When gaseous CF3CH=CF2 (name: 1,1,3,3,3-pentafluoropropene) is calculated with G0W0@ωB97X-D3(BJ)//ωB97X-D3(BJ) (remark: not checked against measurements), the binding energy of occupied level 10 (counted from the highest, with levels of like energy grouped) is 20.3 eV, the binding energy of occupied level 11 (counted from the highest, with levels of like energy grouped) is 20.8 eV, the binding energy of occupied level 12 (counted from the highest, with levels of like energy grouped) is 22.5 eV, the binding energy of occupied level 13 (counted from the highest, with levels of like energy grouped) is 24.1 eV, the binding energy of occupied level 14 (counted from the highest, with levels of like energy grouped) is 26.9 eV and the binding energy of occupied level 15 (counted from the highest, with levels of like energy grouped) is 38.4 eV.
We ran G0W0@ωB97X-D3(BJ)//ωB97X-D3(BJ) on gaseous B2Cl4 (name: diboron tetrachloride) (remark: not checked against measurements) and found that its binding energy of occupied level 10 (counted from the highest, with levels of like energy grouped) is 25.8 eV and its binding energy of occupied level 11 (counted from the highest, with levels of like energy grouped) is 26.7 eV.